Calculations on an O atom (bonded to 1 In, 1 Ga and 1 Zn at 1.84 to 2.07 Å) in InGaZnO4 quenched into the amorphous state at 3 K ps⁻¹ (defect-free, quenched sample 2) with HSE06 on r2SCAN geometries (remark: such values missed their lab check; a learned potential made the glass) yield a ¹⁷O NMR quadrupolar coupling parameter C_Q of 4.48 MHz.
With LAK on r2SCAN geometries, we obtain for an O atom (bonded to 4 In; 3.92 Å from the defect) at an O vacancy holding one H (charge -1; as H on metal; the missing O was bonded to 3 In and 1 Zn; nearest metals In at 2.0 Å, In at 2.1 Å, Zn at 2.3 Å, In at 2.5 Å and Zn at 3.3 Å) in amorphous In-Ga-Zn oxide (In:Ga:Zn = 2:1:1) (remark: such values missed their lab check; a learned potential made the glass; it may ionize in a larger cell; metals trap two of the electrons, and in HSE06 such forms are almost never as stable as charge +1; includes a lasting rearrangement of the glass) a ¹⁷O NMR quadrupolar coupling parameter C_Q of 3.29 MHz.